Calculated properties

- strontium gold arsenide Sr6Au5As in Immm, no. 71: r²SCAN energy width ΔE of the hyperbolic window 0.00 eV, interband ε_2 averaged over 800–2500 nm 21
- Sr-Ni-Cu compound Sr2NiCu3 in Fmmm, no. 69: r²SCAN energy width ΔE of the hyperbolic window 0.00 eV, interband ε_2 averaged over 800–2500 nm 19
- Ca-Mg-Zn compound CaMg9Zn2 in I41/amd, no. 141: r²SCAN energy width ΔE of the hyperbolic window 0.00 eV, interband ε_2 averaged over 800–2500 nm 82
- TiVMo3 in Cmcm: r²SCAN energy width ΔE of the hyperbolic window 0.00 eV, interband ε_2 averaged over 800–2500 nm 57
- La2RuAg in P2/m: r²SCAN energy width ΔE of the hyperbolic window 0.00 eV, interband ε_2 averaged over 800–2500 nm 27
- Sr-Mg-Au-Ga compound SrMg2AuGa in I4mm, no. 107: r²SCAN energy width ΔE of the hyperbolic window 0.00 eV, interband ε_2 averaged over 800–2500 nm 22
- Ba-Pt-Zn compound BaPtZn2 in R3m, no. 160: r²SCAN energy width ΔE of the hyperbolic window 0.00 eV, interband ε_2 averaged over 800–2500 nm 31
- Sr-Cu-Ga compound Sr2CuGa in P21/m, no. 11: r²SCAN energy width ΔE of the hyperbolic window 0.00 eV, interband ε_2 averaged over 800–2500 nm 30
- Ca2ScRh5Ge2 in P4/mbm: r²SCAN energy width ΔE of the hyperbolic window 0.00 eV, interband ε_2 averaged over 800–2500 nm 34
- In-Sn compound In7Sn3 in C2/m, no. 12: r²SCAN energy width ΔE of the hyperbolic window 0.00 eV, interband ε_2 averaged over 800–2500 nm 91
- V-Rh-Pt compound V2Rh6Pt in C2/m, no. 12: r²SCAN energy width ΔE of the hyperbolic window 0.00 eV, interband ε_2 averaged over 800–2500 nm 100
- Ca2Rh4InGa3 in P-4m2: r²SCAN energy width ΔE of the hyperbolic window 0.00 eV, interband ε_2 averaged over 800–2500 nm 46